DFT results

Within HSE06 hybrid DFT, AuCuGa2TeSe3 (Cm) is found to have an energy of mixing from AuCuGa2Te4 and AuCuGa2Se4 in the I-42m structure of 10.98 meV/atom.